| Compound | Case | Theory | Remark | Result |
|---|---|---|---|---|
| amorphous Si3N4 with 4.3 NH2 and 4.3 NH per nm² | reaction N-H* + MoO2Cl2 → N-MoO2Cl* + HCl at a full inhibitor layer of 1,2-ethanedithiol (bound by ethanedithiol + NH2* → C2H5S2* + NH3; 3.4 per nm²), 1.16 nm² cell, gas at 10 Pa | transition-state theory on ωB97M-V//r²SCAN+rVV10 | not checked against measurements; its edge-sharing tetrahedra may be unusually reactive; one patch of a glass that a learned potential made; the reference layer relaxed to a lower form; the slab has a lower form; with estimated vibrations | log10 of the net rate per site in s⁻¹, ignoring competing reactions (250 °C) -8.8; log10 of the net rate per site in s⁻¹, ignoring competing reactions (400 °C) -7.0; log10 of the net rate per site in s⁻¹, ignoring competing reactions (550 °C) -5.8 |
| Ru (0001), bare | reaction HfCp(NMe2)3 → C11H22HfN3* + H* (by C-H scission; HfCp(NMe2)3 = (cyclopentadienyl)tris(dimethylamido)hafnium) at a full inhibitor layer of trimethoxy(propyl)silane (bound by Si(nPr)(OMe)3 → SiC6H15O3* + ½ H2; 1.9 per nm²), 1.57 nm² cell, gas at 10 Pa | transition-state theory on optB88-vdW//r²SCAN+rVV10 | not checked against measurements; an unconfirmed saddle; assumes that the H is carried off; the inhibitors move aside, over an unknown barrier; with estimated vibrations | log10 of the net rate per site in s⁻¹, ignoring competing reactions (150 °C) -16.2; log10 of the net rate per site in s⁻¹, ignoring competing reactions (250 °C) -14.5; log10 of the net rate per site in s⁻¹, ignoring competing reactions (350 °C) -13.2 |
| amorphous HfO2 surface bearing 6.7 OH groups per nm² | reaction O-H* + Ru(tmm)(CO)3 → O-Ru(CO)3(tmm·H)* (Ru(tmm)(CO)3 = tricarbonyl(trimethylenemethane)ruthenium) at a full inhibitor layer of (dimethylamino)trimethylsilane (bound by SiMe3(NMe2) + H* → SiC3H9* + C2H7N; 2.5 per nm²), 1.19 nm² cell, gas at 10 Pa | transition-state theory on rev-vdW-DF2//r²SCAN+rVV10 | not checked against measurements; from a constrained structure, not a true saddle; one patch of a glass that a learned potential made; the product can fall back, so it assumes a further step that takes 1 s; with estimated vibrations | log10 of the net rate per site in s⁻¹, ignoring competing reactions (150 °C) -25.2; log10 of the net rate per site in s⁻¹, ignoring competing reactions (250 °C) -23.2; log10 of the net rate per site in s⁻¹, ignoring competing reactions (350 °C) -21.8 |
| hydroxylated monoclinic ZrO2(-111), with 4.5 bridging OH per nm² | reaction O-H* + HfCpCl3 → O-Hf(C5H5)Cl2* + HCl (HfCpCl3 = trichloro(cyclopentadienyl)hafnium), 1.33 nm² cell, gas at 10 Pa | transition-state theory on ωB97M-V//r²SCAN+rVV10 | r2SCAN+rVV10 missed its lab check on sticking probabilities; a higher saddle may lie on the way; an unconfirmed saddle; an upper limit; includes a rearrangement of the surface; with estimated vibrations | log10 of the net rate per site in s⁻¹, ignoring competing reactions (150 °C) -7.4; log10 of the net rate per site in s⁻¹, ignoring competing reactions (250 °C) -3.7; log10 of the net rate per site in s⁻¹, ignoring competing reactions (350 °C) -1.1; log10 of the net rate per site in s⁻¹, ignoring competing reactions (450 °C) 0.8 |
| bare TiN(100) | reaction [C2H3O2]* + HfCl4 → Cl* + [C2H3O2]HfCl3* at a full inhibitor layer of acetic acid (bound by AcOH → C2H3O2* + ½ H2; 5.6 per nm²), 1.78 nm² cell, gas at 10 Pa | transition-state theory on r²SCAN+rVV10 | not checked against measurements; from a constrained structure, not a true saddle; in the adsorbed product the ligand only bridges to the surface; other bonds change too; with estimated vibrations | log10 of the net rate per site in s⁻¹, ignoring competing reactions (150 °C) -11.5; log10 of the net rate per site in s⁻¹, ignoring competing reactions (250 °C) -9.5; log10 of the net rate per site in s⁻¹, ignoring competing reactions (350 °C) -8.2 |
| amorphous Al2O3 surface bearing 7.2 OH groups per nm² | reaction O-[C3H9Si]* + Hf(NMe2)4 → O-Hf(NMe2)3* + [C3H9Si]NMe2 (Hf(NMe2)4 = tetrakis(dimethylamido)hafnium) at a full inhibitor layer of (dimethylamino)trimethylsilane (bound by SiMe3(NMe2) + H* → SiC3H9* + C2H7N; 2.7 per nm²), less one molecule per cell,, 1.11 nm² cell, gas at 10 Pa | transition-state theory on optB88-vdW//r²SCAN+rVV10 | not checked against measurements; one patch of a glass that a learned potential made; the slab has a lower form; with estimated vibrations | log10 of the net rate per site in s⁻¹, ignoring competing reactions (150 °C) -7.3; log10 of the net rate per site in s⁻¹, ignoring competing reactions (250 °C) -6.8; log10 of the net rate per site in s⁻¹, ignoring competing reactions (350 °C) -6.8 |
| amorphous SiO2 surface bearing 4.1 OH groups per nm² | reaction [C2H3O2]* + HfCp2Me2 → Me* + [C2H3O2]Hf(C5H5)2Me (HfCp2Me2 = bis(cyclopentadienyl)dimethylhafnium) at a full inhibitor layer of acetic acid (bound by AcOH + OH* → C2H3O2* + H2O; 3.4 per nm²), less one molecule per cell,, 1.45 nm² cell, gas at 10 Pa | transition-state theory on ωB97M-V//r²SCAN+rVV10 | not checked against measurements; from a constrained structure, not a true saddle; one patch of a glass that a learned potential made; the slab has a lower form; the true top may be higher; with estimated vibrations | log10 of the net rate per site in s⁻¹, ignoring competing reactions (150 °C) -13.2; log10 of the net rate per site in s⁻¹, ignoring competing reactions (250 °C) -11.1; log10 of the net rate per site in s⁻¹, ignoring competing reactions (350 °C) -9.6 |
| amorphous WO3 with 4.1 OH per nm² (a model of tungsten's native oxide) | reaction O-H* + HfCp2Me2 → O-Hf(C5H5)Me2* + CpH (HfCp2Me2 = bis(cyclopentadienyl)dimethylhafnium), 1.46 nm² cell, gas at 10 Pa | transition-state theory on optB88-vdW//r²SCAN+rVV10 | r2SCAN+rVV10 missed its lab check on sticking probabilities; a higher saddle may lie on the way; an unconfirmed saddle; one patch of a glass that a learned potential made; with estimated vibrations | log10 of the net rate per site in s⁻¹, ignoring competing reactions (150 °C) -3.0; log10 of the net rate per site in s⁻¹, ignoring competing reactions (250 °C) -2.8; log10 of the net rate per site in s⁻¹, ignoring competing reactions (350 °C) -2.7; log10 of the net rate per site in s⁻¹, ignoring competing reactions (450 °C) -2.6 |
| Mo (110), bare | reaction SiH3(NiPr2) → SiH2(NiPr2)* + H* (SiH3(NiPr2) = (diisopropylamino)silane) at a full inhibitor layer of (dimethylamino)trimethylsilane (bound by SiMe3(NMe2) → SiC5H14N* + ½ H2; 2.0 per nm²), less one molecule per cell,, 1.54 nm² cell, gas at 10 Pa | transition-state theory on optB88-vdW//r²SCAN+rVV10 | not checked against measurements; an upper limit; other bonds change too; with estimated vibrations | log10 of the net rate per site in s⁻¹, ignoring competing reactions (150 °C) 4.3; log10 of the net rate per site in s⁻¹, ignoring competing reactions (250 °C) 4.3; log10 of the net rate per site in s⁻¹, ignoring competing reactions (350 °C) 4.3 |
| W (110), bare | reaction [C5H4N]* + Mo(NtBu)2(NMe2)2 → NMe2* + [C5H4N]Mo(NtBu)2(NMe2)* (Mo(NtBu)2(NMe2)2 = bis(tert-butylimido)bis(dimethylamido)molybdenum) at a full inhibitor layer of pyridine (bound by pyridine → C5H4N* + ½ H2; 4.7 per nm²), 1.48 nm² cell, gas at 10 Pa | transition-state theory on rev-vdW-DF2//r²SCAN+rVV10 | not checked against measurements; from a constrained structure, not a true saddle; the final products' energy is unknown; with estimated vibrations | log10 of the net rate per site in s⁻¹, ignoring competing reactions (150 °C) -65.5; log10 of the net rate per site in s⁻¹, ignoring competing reactions (250 °C) -54.3; log10 of the net rate per site in s⁻¹, ignoring competing reactions (350 °C) -46.6 |
| bare Cu(111) | reaction Ru(tmm)(CO)3 → Ru(tmm)(CO)2* + CO* (Ru(tmm)(CO)3 = tricarbonyl(trimethylenemethane)ruthenium) at a full inhibitor layer of pivalic acid (bound by tBuCOOH → C5H9O2* + ½ H2; 3.4 per nm²), less one molecule per cell,, 1.48 nm² cell, gas at 10 Pa | transition-state theory on rev-vdW-DF2//r²SCAN+rVV10 | not checked against measurements; an unconfirmed saddle; the inhibitors move aside, over an unknown barrier; the product can fall back, so it assumes a further step that takes 1 s; with estimated vibrations | log10 of the net rate per site in s⁻¹, ignoring competing reactions (150 °C) -6.7; log10 of the net rate per site in s⁻¹, ignoring competing reactions (250 °C) -8.0; log10 of the net rate per site in s⁻¹, ignoring competing reactions (350 °C) -8.8 |
| amorphous Si2N2O with 1.7 NH2, 3.4 OH and 3.4 NH per nm² | reaction N-H* + MoOCl4 → N-MoOCl3* + HCl, 1.18 nm² cell, gas at 10 Pa | transition-state theory on rev-vdW-DF2//r²SCAN+rVV10 | this method missed its lab check on sticking probabilities; a lower path may exist; its edge-sharing tetrahedra may be unusually reactive; its electronic state is in doubt; one patch of a glass that a learned potential made; other bonds change too; the slab has a lower form; with estimated vibrations | log10 of the net rate per site in s⁻¹, ignoring competing reactions (150 °C) -0.6; log10 of the net rate per site in s⁻¹, ignoring competing reactions (250 °C) -0.8; log10 of the net rate per site in s⁻¹, ignoring competing reactions (350 °C) -0.9; log10 of the net rate per site in s⁻¹, ignoring competing reactions (450 °C) -1.0 |
| wurtzite CoO(0001) with 5.7 bridging OH per nm² (a model of cobalt's native oxide) | reaction [C5H7O2]* + Ru(tmm)(CO)3 → [C5H7O2]Ru(tmm)(CO)2* + CO (Ru(tmm)(CO)3 = tricarbonyl(trimethylenemethane)ruthenium) at a full inhibitor layer of acetylacetone (enol) (bound by Hacac + OH* → C5H7O2* + H2O; 2.8 per nm²), 1.40 nm² cell, gas at 10 Pa | transition-state theory on r²SCAN+rVV10 | not checked against measurements; from a constrained structure, not a true saddle; other bonds change too; the final products' energy is unknown; with estimated vibrations | log10 of the net rate per site in s⁻¹, ignoring competing reactions (150 °C) -48.9; log10 of the net rate per site in s⁻¹, ignoring competing reactions (250 °C) -39.7; log10 of the net rate per site in s⁻¹, ignoring competing reactions (350 °C) -33.4 |
| amorphous Ta2O5 with 4.7 OH per nm² | reaction C4H12NOSi* + H2 → C4H13NOSi + H* at a full inhibitor layer of bis(dimethylamino)dimethylsilane (bound by SiMe2(NMe2)2 + H* → SiC4H12N* + C2H7N; 3.1 per nm²), 1.27 nm² cell, gas at 10 Pa | transition-state theory on HSE06-D3(BJ)//r²SCAN+rVV10 | r2SCAN+rVV10 missed its lab check on layers' densities and losses; an unconfirmed saddle; one patch of a glass that a learned potential made; the loss may only thin the layer; the slab has a lower form; with estimated vibrations | log10 of the net rate per site in s⁻¹, ignoring competing reactions (150 °C) -17.9; log10 of the net rate per site in s⁻¹, ignoring competing reactions (250 °C) -12.8; log10 of the net rate per site in s⁻¹, ignoring competing reactions (350 °C) -9.5; log10 of the net rate per site in s⁻¹, ignoring competing reactions (450 °C) -7.3 |
| Cu2O(100) model of the Cu native oxide, with 5.6 bridging OH sites per nm² | reaction C5H7O2* + H2O → Hacac + OH* at a full inhibitor layer of acetylacetone (enol) (bound by Hacac + OH* → C5H7O2* + H2O; 2.8 per nm²), 1.43 nm² cell, gas at 10 Pa | transition-state theory on HSE06-D3(BJ)//r²SCAN+rVV10 | r2SCAN+rVV10 missed its lab check on layers' densities and losses; a higher saddle may lie on the way; the saddle covers only part of the step; the top comes before the co-reactant splits | log10 of the net rate per site in s⁻¹, ignoring competing reactions (150 °C) -8.0; log10 of the net rate per site in s⁻¹, ignoring competing reactions (250 °C) -6.3; log10 of the net rate per site in s⁻¹, ignoring competing reactions (350 °C) -5.2; log10 of the net rate per site in s⁻¹, ignoring competing reactions (450 °C) -4.3 |
| amorphous TiO2 with 4.1 OH per nm² | reaction O-[C4H12NSi]* + TiCl4 → O-TiCl3* + [C4H12NSi]Cl* at a full inhibitor layer of bis(dimethylamino)dimethylsilane (bound by SiMe2(NMe2)2 + H* → SiC4H12N* + C2H7N; 2.0 per nm²), 1.46 nm² cell, gas at 10 Pa | transition-state theory on r²SCAN+rVV10 | not checked against measurements; one patch of a glass that a learned potential made; the product can fall back, so it assumes a further step that takes 1 s; with estimated vibrations | log10 of the net rate per site in s⁻¹, ignoring competing reactions (150 °C) -8.1; log10 of the net rate per site in s⁻¹, ignoring competing reactions (250 °C) -9.2; log10 of the net rate per site in s⁻¹, ignoring competing reactions (350 °C) -9.9 |